Simulation summary

The (11-20) surface of ScZrTi (space group #187) was studied in r2SCAN+rVV10, where its work function equals 4.0 eV.